Calculated properties

We ran r²SCAN+rVV10 on AlTe (space group #12) and found that its theoretical min. direct gap (incl. SOC) is 1.91 eV.
When Cl$_7$InNa$_2$Sn$_2$ (space group #44) is calculated with r²SCAN+rVV10, the theoretical min. direct gap (incl. SOC) is 2.18 eV.
When Cl$_6$NaPbY (space group #163) is calculated with r²SCAN+rVV10, the theoretical min. direct gap (incl. SOC) is 3.65 eV.
We ran r²SCAN+rVV10 on Cl$_8$Pb$_3$Sn (space group #5) and found that its theoretical min. direct gap (incl. SOC) is 2.60 eV.